compound & space group & case & functional & calculated band gap [eV] & observed \\
\hline
Cu3TeSe3Br & R3m, #160 & - & PBEsol & 0.4 & - \\
Li3CuBr6 & R3, #146 & - & HSE06 & 0.8 & - \\
LiNbPt2 & P4/mmm, #123 & +1% biaxial strain in the (001) plane & HSE06 & 0.0 & - \\
C4H5NO3 & P212121 & at 3 GPa & r2SCAN+rVV10 & 4.4 & - \\
Mn6BGe2 & P-62m, #189 & +0.5% uniaxial strain along [11-20] & r2SCAN & 0.0 & - \\
IrCo3 & Pm-3m & - & rMS-RPBEl & 0.0 & - \\
Mg4LaGa3 & P4/mmm & - & r2SCAN & 0.0 & - \\
NbMoB2 & Amm2, #38 & on the lattice of CrMoB2 & LDA & 0.0 & - \\
Bi2In2Te3S3 & Pm, #6 & - & HSE06+D3 & 1.0 & - \\
La2WO6 & C2/m & - & PBEsol & 2.0 & - \\
Ga2O3 & Pnma, #62 & +0.75% uniaxial strain along [100] & HSE06+D3(BJ) & 3.3 & unstrained Ga2O3 (β, C2/m): band gap 4.7 eV (approximate) \\
SrFeCr2O8 & P-3m1, #164 & +2% uniaxial strain along [11-20] & HSE06 & 0.0 & - \\